Calculated properties

a-InGaZnO (In:Ga:Zn = 1:1:4), O atom (bonded to 4 Zn; 3.52 Å from the defect) at an O vacancy holding one H (charge -1; as H on metal; the missing O was bonded to 4 Zn; nearest metals Zn at 1.1 Å, Zn at 1.6 Å, Zn at 2.2 Å, Zn at 3.2 Å and Zn at 3.3 Å)
functional: LAK on r2SCAN geometries
remark: such values missed their lab check; a learned potential made the glass; metals trap two of the electrons, and in HSE06 such forms are almost never as stable as charge +1; includes a lasting rearrangement of the glass
¹⁷O quadrupolar coupling constant C_Q: 3.66 MHz

ZnInGaO4 [R3m], ordered model
functional: HSE06 (as a correction to r2SCAN forces)
lattice constant a: 3.313 Å
lattice constant c: 25.837 Å

charge-compensated Y-doped tetragonal HfO2 (P42/nmc) with Y on 6.25% of cation sites and vacancies on 1.56% of O sites, -2% biaxial strain relative to the polar phase's (111) plane, lowest-energy orientation for this phase, one Hf30Y2O63 SQS cell
functional: DFT (PBEsol)
remark: not checked against measurements; the tetragonal cell is distorted, and is tetragonal only on average
average high-frequency dielectric constant ε_∞: 5.02

α-Al2O3 [R-3c], Cu on Al's site, charge +1, spin 1/2, about C1 symmetry, nucleus: O with 3 Al at 1.87 to 1.99 Å and 1 Cu at 1.92 Å, 1.92 Å from the atom with the most spin
functional: r2SCAN on HSE06 geometries
¹⁷O quadrupole coupling constant: -6.03 MHz
Voronoi spin population of the atom: 0.105 electrons

amorphous hydrogenated silicon with 10 at.% hydrogen content (simulated as H12Si108), one triplet O2 molecule, site of lowest insertion energy in one supercell, nearest atom of the unperturbed glass 2.67 Å from its center, tightest contact O–H 2.56 Å
functional: rev-vdW-DF2 on r2SCAN+rVV10 geometries
remark: not checked against measurements; a learned potential made the glass; the search can miss sites where the gas takes an electron or reacts; for the intact gas, which may also react with the glass
solution energy (relative to the free gas, negative if bound): -0.39 eV

charge-compensated Y/Ce co-doped polar orthorhombic HfO2 (Pca2_1) with Y on 12.5% and Ce on 6.25% of cation sites and vacancies on 3.12% of O sites, zero stress, single Hf26Y4Ce2O62 SQS, single domain, axis 1 ∥ long axis, axis 3 ∥ P (fluorite reference)
functional: r2SCAN meta-GGA
remark: not checked against measurements; the polar phase is strongly distorted
piezoelectric coefficient e33: -0.45 C/m²
piezoelectric coefficient e31: -0.22 C/m²
piezoelectric coefficient e32: -0.72 C/m²
piezoelectric coefficient e15: 0.16 C/m²
piezoelectric coefficient e24: 0.59 C/m²

dissociation of C2F3I⁻ into C2F3 and I⁻ in the gas phase, parent molecule: trifluoroiodoethylene
functional: ωB97M-V//ωB97X-D3(BJ)
remark: not checked against measurements
D(0 K): 0.92 eV

charge-compensated Mg-doped tetragonal HfO2 (P42/nmc) with Mg on 3.12% of cation sites and vacancies on 1.56% of O sites, -1% biaxial strain relative to the polar phase's (111) plane, lowest-energy orientation for this phase, one Hf31MgO63 SQS cell
functional: DFT (PBEsol)
remark: the same calculation in r2SCAN+rVV10 missed its lab check; the tetragonal cell is distorted, and is tetragonal only on average
energy difference from the polar Pca2_1 film, E − E_film(Pca2_1): 45.1 meV per formula unit

polar orthorhombic (Pca21) ZrO2 with Cr on 6.25% of the cation sites and compensating vacancies on 1.56% of the O sites, zero stress, single Zr30Cr2O63 SQS, homogeneous polarization switching via Pbcm, O ions crossing the cation planes
functional: DFT-LDA
remark: not checked against measurements
energy barrier for polarization reversal: 159.6 meV per formula unit
relative energy of the reversed state (initial state = 0, dopants not redistributed): 30.3 meV per formula unit
½ΔP on switching, c-axis component: 73.1 μC cm⁻²

clean Cu(100), ordered monolayer of the phosphonic acid C10H6F17O3P (R-PO(OH)2 → RPO3H* + ½ H2, R = 1H,1H,2H,2H-perfluorodecyl), molecules packed at 2.63 per nm², 1 to a cell
functional: optB88-vdW on rev-vdW-DF2 geometries
remark: not checked against measurements; noisy by about 0.05 eV
bare-substrate work function: 4.83 eV

a-InGaZnO (In:Ga:Zn = 4:2:3), O atom (bonded to 1 In, 1 Ga and 1 Zn; 2.95 Å from the defect) at an O vacancy holding two H (charge +2; as one H on metal and a hydroxyl; the missing O was bonded to 3 In and 1 Zn; nearest metals In at 2.0 Å, Zn at 2.1 Å, In at 2.3 Å, In at 2.7 Å and Ga at 3.1 Å)
functional: HSE06 on r2SCAN geometries
remark: such values missed their lab check; a learned potential made the glass
¹⁷O quadrupolar coupling constant C_Q: 5.55 MHz

antipolar Pbca phase of ZrO2 with Ca substituted on 3.12% of the cation sites and 1.56% of the O sites vacant for charge compensation, -3% biaxial strain relative to the polar phase's (001) plane, lowest-energy orientation for this phase, one Zr31CaO63 SQS cell
functional: r2SCAN+rVV10
CN_eff(Ca): 6.0
average bond distance of Ca to its bonded neighbors: 2.299 Å
CN_eff(Zr): 6.7
average bond distance of Zr to its bonded neighbors: 2.139 Å
CN_eff(O): 3.4
average bond distance of O to its bonded neighbors: 2.139 Å

reaction SiC* → C* + Si* on Si-terminated C54-TiSi2(111)
functional: rev-vdW-DF2
remark: this method missed its lab check
transition-state energy relative to the adsorbed reactant: 1.25 eV

the gas-phase dissociative ionization e⁻ + Ir(PF3) → Ir + PF3⁺ + 2 e⁻
functional: PBE0-D3(BJ)//ωB97X-D3(BJ)
remark: not checked against measurements; includes a large, rough spin-orbit shift
0 K thermochemical limit for the reaction: 13.75 eV

dissociative attachment of a free electron to CF3CH2OH (gas phase, products OCH2CF3⁻ and H), parent molecule: 2,2,2-trifluoroethanol
functional: CCSD(T)//ωB97X-D3(BJ)
remark: not checked against measurements
0 K thermochemical limit for the reaction: 2.02 eV

single gas-phase pair of neutral Ge and W atoms, collision: head-on, energy: CM frame, electronic state: lowest found
functional: scalar-relativistic LDA
remark: not checked against measurements
closest-approach distance at 300 eV: 0.887 Å
closest-approach distance at 1000 eV: 0.663 Å
closest-approach distance at 3000 eV: 0.4891 Å